| Compound | Space group | Case | Theory | Remark | Result |
|---|---|---|---|---|---|
| 1.85 at.% As-substituted Ge (Fd-3m, impurity density 8.1×10²⁰ cm⁻³) | - | non-SOC calculation, ordered array of neutral impurities, host at its undoped r2SCAN lattice constants, conduction band edge defined at L | r²SCAN | not checked against measurements | number of conduction-band electrons per donor 1 |
| cristobalite-like GeSe2 | I-42d | Ti on Ge's site, with the pure elements as reservoirs | HSE06 | a hybrid suits this metal reservoir poorly; not checked against measurements | formation energy (E_F = E_g/2) -1.89 eV; energetically most favorable charge state, Fermi level halfway between VBM and CBM 0.00 e; defect formation energy ΔH_D,q (q = 0, E_F = E_V) -1.89 eV; defect formation energy ΔH_D,q (q = -1, E_F = E_V) -0.36 eV; defect formation energy ΔH_D,q (q = -2, E_F = E_V) 1.84 eV |
| gas-phase dissociation LiCp → Li + Cp | - | - | r²SCAN-D4//ωB97X-D3(BJ) | not checked against measurements | BDE at 0 K 3.47 eV |
| CaRh6As4 | P-6m2, #187 | after r2SCAN structural relaxation | r²SCAN | - | ballistic conductance per unit area across the (0001) plane 0.404 ×10¹⁵ S/m²; ballistic conductance per unit area across the (10-10) plane 0.387 ×10¹⁵ S/m²; ballistic conductance per unit area across the (11-20) plane 0.396 ×10¹⁵ S/m²; ballistic conductance per unit area across the (10-11) plane 0.392 ×10¹⁵ S/m² |
| amorphous In-Ga-Zn oxide (In:Ga:Zn = 2:1:1) | - | In atom (bonded to 5 O; 3.78 Å from the defect) at an O vacancy holding one H (charge +1; as H on metal; the missing O was bonded to 1 In, 1 Ga and 1 Zn; nearest metals Ga at 1.8 Å, In at 2.3 Å, Zn at 2.6 Å, Ga at 3.3 Å and Zn at 3.5 Å) | LAK on r²SCAN geometries | such values missed their lab check, which had only other elements; a learned potential made the glass | ¹¹⁵In quadrupolar coupling constant C_Q 184 MHz |
| CF4 on the siloxane-terminated α-quartz SiO2(0001) surface | - | non-dissociative adsorption, θ = 0.70 nm⁻² | ωB97M-V//r²SCAN+rVV10 | not checked against measurements | ΔE_ads (negative means binding) -0.21 eV |
| 4H-silicon carbide | - | Ga_i diffusion, path: the lowest for long-range travel within one plane, charge +3 | r²SCAN | a rival form or path lies close; not checked against measurements | E_m(ΔV/V_0 = -1.5%, hydrostatic strain) 1.693 eV; E_m(ΔV/V_0 = +1.5%, hydrostatic strain) 1.621 eV; migration energy at -2% biaxial strain in the (001) plane 1.498 eV; migration energy at +2% biaxial strain in the (001) plane 1.791 eV; migration energy at -1% strain under uniaxial stress along [100], most favorable orientation 1.601 eV; migration energy at +1% strain under uniaxial stress along [100], most favorable orientation 1.659 eV |
| monoclinic HfO2 | P21/c | interstitial Hf, net spin 0 μB at charge +2 and 1 μB at charge +1 | r²SCAN | a lower electronic state was found; such barriers missed their lab check, and real ones can be far lower | Marcus barrier for electron capture in charge state +2 0.04 eV |
| amorphous In-Zn oxide (In:Zn = 1:2) | - | H atom (neighbours Zn at 2.16 Å (which has 5 O); nearest O at 2.24 and 2.46 Å) with the most spin in its sphere at interstitial H (charge 0; as H on metal; nearest metals Zn at 2.2 Å, In at 2.5 Å, In at 2.6 Å, In at 2.9 Å and Zn at 3.0 Å) | HSE06 on r²SCAN geometries | a learned potential made the glass; the structure isn't a minimum in HSE06; this form is never the stable one in HSE06 | ¹H Fermi contact hyperfine coupling 1210 MHz; principal hyperfine parameter A_ii of ¹H (smallest in magnitude) 1205 MHz; second-strongest principal hyperfine coupling to the hydrogen-1 nucleus 1212 MHz; largest-magnitude eigenvalue of the ¹H hyperfine matrix 1214 MHz |
| hydroxylated wurtzite ZnO(10-10) surface with 3.0 terminal OH, 3.0 bridging OH and 3.0 adsorbed H2O per nm² | - | band of the rock of OH2 bonded to Zn (mixed with the wag of OH2 bonded to Zn; bend of OH bonded to three Zn; 4 modes per cell), simulation cell of 1.3 nm² | PBEsol | not checked against measurements; rough, from few k-points | infrared band strength per cell, summed over the two in-plane axes 610 km/mol |
| the gas-phase reaction Zr(N(CH3)2)4 → Zr(N(CH3)2)3(CH3N) + CH3 | - | - | optB88-vdW//PBE0-D3(BJ) | not checked against measurements | heat of reaction, ΔH, at 298 K 317.3 kJ/mol |
| amorphous indium gallium zinc oxide with an atomic ratio of In:Ga:Zn = 1:3:2 | - | O atom (bonded to 2 In and 1 Ga at 1.84 to 2.16 Å), pristine, quenched model 5 | r²SCAN with semicore states | such values missed their lab check; a learned potential made the glass | ¹⁷O quadrupole coupling constant (C_Q) 5.79 MHz |
| gas-phase negative ion formation via e⁻ + TiBr3 → TiBr2 + Br⁻ | - | - | PBE0-D3(BJ)//ωB97X-D3(BJ) | not checked against measurements | 0 K thermochemical threshold energy 0.50 eV |
| Mo_3 on single-layer MoSe2 | - | most stable isomer lying flat on the surface | r²SCAN+rVV10 | the flat form isn't level | minimum Mo–Mo distance within the cluster 2.07 angstrom; nearest-neighbor distance to a surface Se atom 2.44 angstrom; cluster net charge from Bader analysis 1.04 e; net Hirshfeld spin moment of the cluster 1.2 μB; E_adh, frozen free-cluster reference (positive = bound) 3.00 eV |
| bilayer of a-Al2O3 on top of a-In3GaZn2O8 | - | Al atom (bonded to 4 O at 1.74 to 1.80 Å; 2.3 Å into the amorphous Al2O3 from the interface) in a stack | HSE06 | one small model of the interface | Al IAO charge (ground state) 1.35 e |
| alpha-aluminum oxide | R-3c, #167 | N_O–Va_O complex, charge +2, spin 1/2, about C1 symmetry, nucleus: O with 4 Al at 1.83 to 2.03 Å, 2.78 Å from the atom with the most spin | r²SCAN on HSE06 geometries | - | e²qQ/h for ¹⁷O 2.13 MHz; spin density integrated over the atom's Voronoi cell 0.033 electrons |
| interstitial H near the interface of HfO2/SiO2 on Si(110) | - | 1.7 Å into the amorphous SiO2 from interface 4, the lower (110) face of Si against SiO2, bonded to 1 O at charge +1, bonded to 2 Hf at charge -1 | TASK | one site in one model; its depth differs with its charge; the same calculation in HSE06 missed its lab check | defect level (+1/-1) above E_V of silicon 0.54 eV |
| atomic O adsorbed on β-Si3N4(0001) with 6.0 Cl and 6.0 NH per nm² | - | coverage 0.67 per nm², reacted: OCl (with Cl from the surface, on Si) | RPBE-D3//r²SCAN+rVV10 | not checked against measurements; other products may be lower | reactive adsorption energy relative to the gas-phase molecule (negative = exothermic) -2.68 eV |
| gas-phase ion-pair formation e⁻ + HF → F⁻ + H⁺ + e⁻ | - | - | CCSD(T)//ωB97X-D3(BJ) | not checked against measurements | 0 K thermochemical threshold energy 16.06 eV |
| wurtzite ZnO(0001) thin-film capacitor with its top and bottom Pd(111) electrodes shorted together | - | 8 cation planes thick, fcc Pd strained to fit the film, abrupt single-domain model, at the interface that the polarization points away from | r²SCAN+rVV10 | not checked against measurements | density of atomic contacts across the interface between film-side O and electrode-side Pd 11.1 per nm²; minimum O(film)–Pd(electrode) interatomic distance d_min 2.17 angstrom; mean contact distance between the film's oxygen and the electrode's palladium atoms 2.18 angstrom; density of atomic contacts across the interface between film-side Zn and electrode-side Pd 22.2 per nm²; minimum Zn(film)–Pd(electrode) interatomic distance d_min 2.69 angstrom; mean contact distance between the film's zinc and the electrode's palladium atoms 3.05 angstrom |
| SiH3(NMe2) adsorbed on bare Ge(100), with buckled dimers (p(2×2)) | - | coverage 0.78 per nm², intact | rev-vdW-DF2//r²SCAN+rVV10 | the same calculation in r2SCAN+rVV10 missed its lab check | ΔE_ads (negative means binding) -1.15 eV |
| the gas-phase reaction Cu(nacnac)(SMe2) → Cu(nacnac) + Me2S | - | nacnac: N,N'-dimethyl-2,4-pentanediiminato | a collision-limit estimate on ωB97M(2)//PBE0-D3(BJ) | not checked against measurements | upper bound on log10(k∞/s⁻¹) at 200 °C 6.5; upper bound on log10(k∞/s⁻¹) at 300 °C 8.5; upper bound on log10(k∞/s⁻¹) at 400 °C 9.9 |
| non-crystalline InGaZnO4 formed by cooling at 3 kelvin per picosecond | - | Ga atom (bonded to 5 O; 2.53 Å from the defect) at interstitial H (charge +1; as a hydroxyl; nearest metals Ga at 2.5 Å, Ga at 2.5 Å, In at 2.7 Å, In at 2.7 Å and In at 3.0 Å) | r²SCAN | such values missed their lab check; a learned potential made the glass | ⁷¹Ga C_Q -10.8 MHz; η_Q 0.84 |
| gas-phase reaction Al(CH3CH(CH3)O)(CH3)2 + cyclo[CH2SiH2CH2SiH2] → Al(CH2SiH2CH2SiH2CH3)(CH3CH(CH3)O)(CH3) | - | second reactant: a molecular model of a carbosilane ring of two Si; surface modeled: a low-k organosilicate | ωB97M-V//ωB97X-D3(BJ) | not checked against measurements; another of the model's groups binds in the highest saddle, which may lie too low | enthalpy barrier at 298 K with respect to the free reactants on the singlet potential energy surface 90.3 kJ/mol |